crystal, symmetry, functional, result
CuMg2GeSe4, I-42m, r²SCAN+rVV10, magnitude of the Mg quadrupole coupling constant 0.564 MHz; highest NQR transition frequency for Mg 0.169 MHz; Vzz(Ge) -0.10 ×10²¹ V/m²; electric field gradient asymmetry η at the germanium nucleus 0.00; magnitude of the Ge quadrupole coupling constant 0.487 MHz; highest NQR transition frequency for Ge 0.081 MHz
monoclinic Ag2CoV2S6, #12, DFT-r2SCAN, magnitude of the V quadrupole coupling constant 6.95 MHz; highest NQR transition frequency for V 1.35 MHz
rhombohedral Cu3TaSe3S, #160, DFT-r2SCAN, magnitude of the S quadrupole coupling constant 7.55 MHz; highest NQR transition frequency for S 3.78 MHz
tetragonal Cs2TiI5Br, #107, r²SCAN+rVV10, magnitude of the Ti quadrupole coupling constant 6.91 MHz; highest NQR transition frequency for Ti 1.48 MHz; Vzz(Br) 15.9 ×10²¹ V/m²; electric field gradient asymmetry η at the bromine nucleus 0.00; magnitude of the Br quadrupole coupling constant 119 MHz; highest NQR transition frequency for Br 59.3 MHz